DFT results

Task: estimate the DFT (PBEsol) result for the neutral O interstitial (O_i) in rhombohedral Al2CTe (R3m) (periodic cell with 64 atoms).
Answer: largest shift of a host atom 0.536 Å

Q: What does rigid-ion Morse (force field) give for cubic ordered Mg0.75Zn0.25O (P-43m)?
A: The shear modulus (Hill average) is 31.81 GPa, the Young's modulus (Hill average) is 88.14 GPa and the energy of mixing from ZnO and MgO in the F-43m structure is -0.17 meV/atom.

Task: estimate the DFT (PBE) result for a Co-on-Ni substitution (Co_Ni) in half-Heusler NiSbSc (1 out of 8).
Answer: substitution energy 0.63 eV

Task: estimate the r2SCAN+SOC result for an isolated sheet of 1T-platinum diselenide (2-layer).
Answer: ionization potential 5.02 eV

Q: What does AM05 give for an isolated sheet of molybdenum disulfide (MoS2)?
A: The ionization potential is 5.90 eV.

Task: estimate the hybrid DFT (HSE06) result for trigonal AlGaPSb(11-20) (P3m1) (4.1 Å thick film).
Answer: ionization potential 5.88 eV

Q: What does DFT (r2SCAN) give for a Zn-on-Ag substitution (Zn_Ag) (site 3 of 3) in dyscrasite (Ag3Sb) (Pmm2) (8.33% Zn substitution)?
A: The density of states within about 0.4 eV of the Fermi level is 0.296 states/eV per atom.

Task: estimate the PBEsol+D3(BJ) result for a neutral Si vacancy (V_Si) (site 2 of 2) in alpha-silicon nitride (periodic cell with 28 atoms).
Answer: net spin moment of the cell 4 μB and largest spin moment on one atom 0.322 μB

Task: estimate the hybrid DFT (HSE06) result for a Zn-on-In substitution (Zn_In) in trigonal Cu2InO4Sc (P-3m1) ((0001)-oriented, in-plane biaxial strain of -1%, 1 of 4 sites doped).
Answer: calculated widest gap near the Fermi level 2.205 eV, calculated gap between filled and empty levels 0.000 eV, net spin moment of the cell 1 μB and largest spin moment on one atom 0.182 μB

Task: estimate the DFT (LDA) result for an isolated sheet of monoclinic BrCdI3Sn (Cm) (2-layer).
Answer: calculated band gap 1.59 eV

Task: estimate the DFT (PBE) result for monoclinic NbO10Ta2V (Pm) (remark: doubtful).
Answer: electron effective mass 1.93 m_e

Task: estimate the SevenNet-l3i5 (machine-learned potential) result for the (001) surface of MnS2 (Pa-3) (10.9 Å film).
Answer: surface energy 0.73 J/m2

Task: estimate the PET-MAD-S 1.6 (machine-learned potential) result for a (010)-oriented surface of orthorhombic dimolybdenum carbide (Mo2C) (Pbcn) (6.1 Å thick film).
Answer: surface energy 3.07 J/m2

Q: What does DFT (PBEsol) give for a neutral Al-on-Ga antisite (Al_Ga) (next to 3 As and 1 P) in trigonal AlAsGa2P2 (P3m1) (24-atom supercell, referenced to the pure elements)?
A: The formation energy is -0.24 eV.

Q: What does PET-OMat-S (machine-learned potential) give for rhombohedral MgNSe3 (R-3) (remark: doubtful: it includes the strain energy of another functional's geometry)?
A: The formation energy is 0.03 eV/atom.

Q: What does DFT (PBEsol) give for γ-nickel(111) (18.0 Å thick film)?
A: The density of states within about 0.2 eV of the Fermi level is 1.714 states/eV per atom, the spin polarisation near the Fermi level is -80.03 % and the largest spin moment on one atom is 0.648 μB.

Task: estimate the DFT (PBE) result for a S-on-Cl substitution (S_Cl) in hexagonal Cl3RbV (P63/mmc) (8.33% S substitution).
Answer: lattice constant a 7.174 Å, lattice constant c 6.069 Å, mean distance from the doped site to its 2 nearest neighbours 2.356 Å and change in volume per atom -1.402 %

Q: What does HSE06@PBE give for rhombohedral BrIPb (R3m)?
A: The calculated smallest direct gap is 3.111 eV.

Q: What does PBE+D3(BJ) give for an isolated sheet of monoclinic ordered Bi2S0.5Se2.5 (Pm) (2-layer)?
A: The calculated smallest direct gap is 0.548 eV.

Q: What does rVV10 give for the neutral O interstitial (O_i) in hexagonal MoNbS4 (P-6m2) (24-atom simulation cell, +3% equibiaxial strain parallel to (0001))?
A: The density of states within about 0.4 eV of the Fermi level is 0.304 states/eV per atom.

Task: estimate the DFT (PBE) result for orthorhombic HfNbO8W2 (Pmmm) (remark: doubtful: it includes the strain energy of another functional's geometry).
Answer: formation energy -2.32 eV/atom

Task: estimate the DFT (PBE) result for a (110) film of VB (about 8 Å thick, with Ta for the outermost V).
Answer: work function 4.30 eV

Task: estimate the DFT (PBE) result for cubic ordered Si0.375Ge0.625 (P-43m) (remark: doubtful: it includes the strain energy of another functional's geometry).
Answer: energy of mixing from Si and Ge in the Fd-3m structure 20.51 meV/atom

Task: estimate the HSE06@PBE result for a (100)-oriented surface of orthorhombic rubidium trisulfide (Rb2S3) (Cmc21) (14.7 Å thick film).
Answer: calculated smallest direct gap 2.436 eV